Relaxed structures from a DFT study of Zr on La's site next to interstitial O in La2O3 (P-3m1)

They can include metastable forms and reference structures, such as a clean host or a free molecule. Learned potentials proposed many of the starting structures, and made any amorphous part.

A periodic cell (La47O73Zr, charge +1), relaxed in r2SCAN:
121
Lattice="0 13.632 0 11.8057 -6.816 0 0 -6.816 -12.2535" pbc="T T T"
O 9.823 -7.952 -11.378
O 7.888 -4.551 -11.382
O 5.915 -1.14 -11.366
O 9.857 -1.139 -11.393
O 1.97 -1.048 -11.395
O 0.063 2.235 -11.406
O 7.829 2.228 -11.42
O 4.002 2.336 -11.382
O 11.788 -11.332 -11.347
O 5.939 -7.941 -11.335
O 3.953 -4.522 -11.323
O 1.987 5.716 -11.302
La 7.884 -9.129 -10.714
La 5.924 -5.672 -10.691
La 9.858 -5.67 -10.71
La 1.964 -5.63 -10.664
La 7.889 -2.28 -10.712
La 0.013 -2.232 -10.716
La 3.924 -2.245 -10.697
La 9.83 1.135 -10.722
La 2.029 1.183 -10.686
La 0.003 4.531 -10.709
La 5.913 1.104 -10.637
La 3.973 4.593 -10.575
O 9.768 -10.237 -9.225
O 3.987 -6.813 -9.198
O 7.896 -6.8 -9.152
O 11.787 -6.78 -9.195
O 5.957 -3.4 -9.155
O 9.866 -3.42 -9.249
O 1.952 -3.348 -9.23
O 7.863 -0.012 -9.213
O 11.751 -0.012 -9.2
O 3.939 0.052 -9.226
O 1.987 3.36 -9.218
O 5.939 3.36 -9.192
La 9.781 -7.912 -7.698
La 3.944 -4.554 -7.697
La 11.795 -4.575 -7.678
La 5.926 -1.179 -7.651
La 1.95 -1.149 -7.674
La 9.866 -1.125 -7.701
La 7.861 2.269 -7.669
La 11.776 2.271 -7.709
La 1.957 5.64 -7.718
La 5.918 5.688 -7.666
La 7.838 -4.538 -7.642
La 3.945 2.227 -7.636
O 11.75 -9.064 -7.063
O 3.935 -2.268 -7.054
O 11.797 -2.306 -7.051
O 3.947 4.511 -7.075
O 1.956 7.922 -7.112
O 5.895 -5.681 -6.999
O 9.802 -5.643 -6.981
O 7.911 -2.262 -6.984
O 1.961 1.112 -7.005
O 5.914 1.08 -6.986
O 9.821 1.135 -7.029
O 7.87 4.529 -7.007
O 3.901 -4.567 -5.28
O 11.788 2.26 -5.312
O 1.956 5.608 -5.324
O 5.909 5.663 -5.255
O 9.761 -7.896 -5.221
O 11.798 -4.571 -5.218
O 1.949 -1.171 -5.215
O 5.908 -1.21 -5.15
O 9.885 -1.116 -5.224
O 3.943 2.203 -5.206
O 7.86 2.264 -5.201
O 7.796 -4.51 -5.12
La 11.705 -9.06 -4.65
La 1.969 7.851 -4.655
La 3.919 -2.321 -4.563
La 7.963 -2.226 -4.564
La 1.95 1.101 -4.551
La 9.856 1.164 -4.577
La 0.025 4.507 -4.577
La 3.935 4.515 -4.586
La 7.837 4.536 -4.56
La 5.809 -5.722 -4.514
La 9.799 -5.637 -4.545
La 5.915 1.097 -4.544
O 1.569 9.976 -3.419
O 3.931 6.615 -3.215
O 9.859 -3.379 -3.089
O 7.883 -0.019 -3.064
O 1.972 3.425 -3.068
O 9.875 3.41 -3.087
O 3.91 -0.052 -2.964
O 0.024 0.006 -3.026
O 5.889 3.412 -3.039
O 0.103 6.846 -3.036
O 7.771 6.836 -2.986
O 5.546 -3.601 -2.755
O 2.646 10.427 -2.548
La 7.798 -4.587 -1.56
La 9.845 -1.141 -1.558
La 7.879 2.267 -1.558
La 2.023 5.744 -1.581
La 5.888 5.669 -1.552
La 9.858 5.679 -1.564
La 0.038 9.069 -1.552
La 11.801 -4.509 -1.543
La 1.984 -1.054 -1.465
La 5.886 -1.145 -1.524
La 3.945 2.29 -1.538
Zr 4.068 9.258 -1.226
O 2.317 8.131 -1.013
O 9.818 -5.664 -0.928
O 7.859 -2.306 -0.949
O 5.906 1.127 -0.894
O 9.87 1.141 -0.921
O 3.925 4.548 -0.866
O 7.878 4.539 -0.915
O 0.03 4.582 -0.902
O 5.681 7.997 -0.882
O 0.036 11.35 -0.902
O 1.968 1.196 -0.838
O 4.006 -2.369 -0.713
